{"formula": "gaseous Rh(hfac)", "case": "name: (hexafluoroacetylacetonato)rhodium", "xc": "PBE0-D3(BJ)//ωB97X-D3(BJ)", "remark": "not checked against measurements; a ground state's spin is unsure", "first vertical ionization energy [eV]": 8.59, "adiabatic ionization energy [eV]": 8.01, "EA_vert [eV]": 1.54, "electron affinity (adiabatic) [eV]": 1.72}
{"formula": "gaseous AsH2Et", "case": "name: ethylarsine", "xc": "ωB97M-V//ωB97X-D3(BJ)", "first vertical ionization energy [eV]": 9.38, "adiabatic ionization energy [eV]": 8.79}
{"formula": "gaseous SiH3(OCH2CF3)", "case": "name: (2,2,2-trifluoroethoxy)silane", "xc": "CCSD(T)//ωB97X-D3(BJ)", "remark": "not checked against measurements", "first vertical ionization energy [eV]": 11.36, "IP_ad (cation is a complex of weakly interacting fragments) [eV]": 10.43}
{"formula": "gaseous Ru(allyl)Br(CO)", "case": "name: (allyl)bromo(carbonyl)ruthenium", "xc": "B2GP-PLYP-D3(BJ)//ωB97X-D3(BJ)", "remark": "not checked against measurements", "first vertical ionization energy [eV]": 8.60, "adiabatic ionization energy [eV]": 8.34, "EA_vert [eV]": 0.77, "electron affinity (adiabatic) [eV]": 1.68, "vertical electron detachment energy of the anion [eV]": 3.12}
{"formula": "gaseous HfCl3(NiPr2)", "case": "name: trichloro(diisopropylamido)hafnium", "xc": "B2GP-PLYP-D3(BJ)//ωB97X-D3(BJ)", "remark": "not checked against measurements", "first vertical ionization energy [eV]": 8.76, "adiabatic ionization energy [eV]": 8.27, "electron affinity (adiabatic) [eV]": 0.49, "vertical electron detachment energy of the anion [eV]": 1.45}
{"formula": "gaseous Rh(allyl)", "case": "name: (allyl)rhodium", "xc": "ωB97M-V//ωB97X-D3(BJ)", "remark": "not checked against measurements", "first vertical ionization energy [eV]": 6.93, "adiabatic ionization energy [eV]": 6.83, "EA_vert [eV]": 0.08}
{"formula": "gaseous PMe2(NHtBu)", "case": "name: (tert-butylamino)dimethylphosphine", "xc": "PBE0-D3(BJ)//ωB97X-D3(BJ)", "remark": "not checked against measurements", "first vertical ionization energy [eV]": 8.22, "adiabatic ionization energy [eV]": 7.00}
{"formula": "gaseous GaBr3(OMe2)", "case": "name: tribromo(dimethyl ether)gallium", "xc": "ωB97M-V//ωB97X-D3(BJ)", "remark": "not checked against measurements", "first vertical ionization energy [eV]": 10.18, "adiabatic ionization energy [eV]": 9.43, "adiabatic electron affinity (AEA) with the anion as a loose complex of fragments [eV]": 1.31, "E(neutral) − E(anion) at the optimised anion geometry (weakly bound fragments) [eV]": 3.40}